Na2MgZrTe4 (P2/m, #10); PBEsol (remark: without LO-TO splitting); top zone-centre optical mode 228 cm^-1
pseudocubic Si3P4 (P-43m, #215); vdW-DF; G_Hill 52.63 GPa; Hill-averaged Young's modulus 123.9 GPa; elastic constant C11 115.2 GPa; elastic constant C12 38.44 GPa; elastic constant C44 65.02 GPa
As4Se3SCl4 (Cm, #8); r²SCAN+D3(BJ); formation energy from the elements -0.43 eV/atom
rocksaline MgMoN2, [0001] axis strained uniaxially by +2%; DD-r²SCANH; theoretical energy band gap 1.46 eV
CaCu2GaSi (I4mm, #107); rMS-RPBEl; formation energy from the elements -0.32 eV/atom
Hg7S3SeTe3 (R3m, #160); PBEsol; theoretical energy band gap 0.00 eV
CrWCl4F2 (P-1, #2); MVS; average DOS within approximately ±0.4 eV of the Fermi level 0.486 states/eV per atom; spin polarisation near the Fermi level -35.71 %; maximum spin magnetic moment on a single atom 3.359 Bohr magnetons
Hf4InC2Se (P-6m2, #187); PET-OMAD-S (machine-learned potential) (remark: without LO-TO splitting); top zone-centre optical mode 593 cm^-1